crystal & symmetry & case & theory & result \\
\hline
MgWPd6 & P4/mmm, no. 123 & - & r²SCAN & length of lattice vector a 3.907 Å; unit-cell edge length c 7.856 Å \\
Pd2AuCu3 & P4/mmm, no. 123 & Zn substitutional on Pd (ZnPd), substitution level 1/8 & r²SCAN & length of lattice vector a 3.056 Å; unit-cell edge length c 8.711 Å; average bond length at the dopant site (14 nearest neighbors) 2.742 Å; volume change per atom -0.460 % \\
rock-salt tin monoselenide & Fm-3m, no. 225 & Mo substitutional on Sn (MoSn), substitution level 1/16 & r²SCAN & length of lattice vector a 5.990 Å; average bond length at the dopant site (6 nearest neighbors) 2.760 Å; volume change per atom -1.580 % \\
L12 Pd3Sn & Pm-3m, no. 221 & Au substitutional on Sn (AuSn), 12.5% Au doping & r²SCAN & length of lattice vector a 3.997 Å; average bond length at the dopant site (12 nearest neighbors) 2.845 Å; volume change per atom -0.272 % \\